monoclinic vanadium oxymonochloride (space group C2/m)
functional: HSE06+D3(BJ)
formation energy from the elements: -2.14 eV per atom
measured: VOCl (Pmmn): formation enthalpy = -607 kJ/mol, or -2.097 eV/atom (298.15 K)

LaBiO4 (space group C2/c)
functional: DFT-HSE06
formation energy from the elements: -1.97 eV per atom

tetragonal Al₄Pt₂RhRu (space group P4mm)
functional: PET-OMat-S (machine-learned potential)
formation energy from the elements: -0.94 eV per atom

Y2CuGa (space group Fm-3m)
functional: RPA@r2SCAN
formation energy from the elements: -0.49 eV per atom

trigonal BiBaSbO₆ (space group P312)
functional: DFT-PBEsol
formation energy from the elements: -1.69 eV per atom

tetragonal Lu₄CS₃ (space group I4/mmm)
functional: DFT-PBEsol
formation energy from the elements: -1.66 eV per atom

monoclinic NbTaAs₂ (space group Pc)
functional: LAK
remark: doubtful: it includes the strain energy of another functional's geometry
formation energy from the elements: -0.60 eV per atom

rhombohedral CuBa₂Si (space group R3m)
functional: DFT-PBEsol
formation energy from the elements: -0.29 eV per atom